Simulation summary

GeSi₂ (space group P3m1, No. 156) by GLLB-SC → calculated band gap 0.95 eV